MoSSe [Pm], isolated sheet, 2 layers thick by LAK (remark: doubtful) → ionization potential (IP) 5.45 eV
TaMo3S6Se2 [Pm], neutral S vacancy (site 5 of 6), 24-atom cell, from the pure elements by PET-OMat-S (machine-learned potential) (remark: doubtful: it includes the strain energy of another functional's geometry) → energy of formation 2.98 eV
Co2NiSi6 [P-3m1], Ga_Si (next to 4 Co), 1/24 substitution by DFT (PBEsol) → substitution energy E_sub 0.78 eV
wurtzite-derived N2SiZn by HSE06@PBE → calculated Eg 4.96 eV
Ru2CuAg [P2/m] by DFT (PBE) → D(E) averaged from about 0.4 eV below to about 0.4 eV above EF 1.169 states/eV per atom
Al2GaInO6 [R3], Zn_Al (site 2 of 2), 1/8 substitution by DFT (PBE) → maximum atom-resolved spin moment 0.118 Bohr magnetons
MoTe4Ti [P-6m2], vanadium substitutional on Mo, 1/4 substitution by rev-vdW-DF2 → substitution energy E_sub 0.02 eV
IMoP [P6_3mc], isolated sheet, 4 layers thick by DFT-LDA → calculated Eg 0.00 eV
Y2GeSiO7 [Cm] by DFT (PBE) → volume 13.9 A^3/atom
TaMoSe4 [C2/m] by r2SCAN+rVV10 (remark: doubtful) → D(E) averaged from about 0.4 eV below to about 0.4 eV above EF 0.455 states/eV per atom
fcc In, (001) slab, d_slab = 14.4 Å by DFT (PBE) → mean nearest-neighbour distance 3.337 angstrom, z_max − z_min of the slab's atomic positions 11.78 angstrom, separation of the closest pair of atoms 3.335 angstrom
Se2SnTe2Ti, isolated sheet by hybrid DFT (HSE06) (remark: doubtful: this k-mesh is coarse for a metal) → WF 5.46 eV
TaMoS2Se2 [P3m1], neutral Mo vacancy, 24-atom cell by PBE+D3(BJ) → D(E) averaged from about 0.4 eV below to about 0.4 eV above EF 0.650 states/eV per atom
BiSbTe3, v_Sb[0] in a sheet, simulation box of 20 atoms by DFT-LDA (remark: doubtful) → WF 4.62 eV
Pb3S2Se [I4/mmm], As_S, 1/10 substitution by DFT (r2SCAN) → a-axis length 4.277 angstrom, c 18.08 angstrom, average distance from the dopant site to its 6 nearest neighbors 2.978 angstrom, ΔV_atom/V_atom -0.210 %
PtPdGe2 [P21/m], (010) surface, 3.6 Å film by DFT (PBEsol) → calculated Eg 0.00 eV
CoFeNiPd [Pm] by DFT (PBEsol) → D(E) averaged from about 0.4 eV below to about 0.4 eV above EF 0.997 states/eV per atom, DOS spin polarization near EF -54.70 %, maximum atom-resolved spin moment 2.742 Bohr magnetons
Pt3S2Se4 [P3m1], neutral Pt vacancy (site 2 of 3), 36-atom cell, from the pure elements by MACE-MPA-0 (machine-learned potential) (remark: doubtful: it includes the strain energy of another functional's geometry) → energy of formation 2.04 eV
Cd3Se2Te2Zn [Cm] by DFT (PBE) → directionally averaged hole effective mass (harmonic mean) 0.129 m_0, G_Hill 15.73 GPa, Young's modulus E in the Hill approximation 41.87 GPa, Hill-averaged Poisson ratio 0.331, longitudinal wave velocity of the polycrystalline aggregate 3.385 km/s
NbV2Si6 [C222], (001) surface, 12.8 Å film by DFT (PBEsol) → E_surf 2.46 J/m2
Mo2Nb [Fmmm], (010) slab, d_slab = 6.8 Å by DFT (r2SCAN) → D(E) averaged from about 0.2 eV below to about 0.2 eV above EF 0.963 states/eV per atom
BiSbSeTe2 [P2_1/m], isolated sheet, 3 layers thick by PBE+D3(BJ) → E_vac − E_CBM 4.51 eV
O2Ti [Pnma], (001) slab, d_slab = 4.5 Å by LDA+U (remark: doubtful: it includes the strain energy of another functional's geometry) → E_surf 1.01 J/m2; vs measured: O2Ti (rutile, P42/mnm): mean surface energy = 2.2 J/m² (surface enthalpy)
PtSn4 [C2/c], v_Pt[0], simulation box of 30 atoms by DFT (r2SCAN) → average outward displacement of the defect's nearest neighbors -0.090 angstrom, maximum host-atom displacement 0.121 angstrom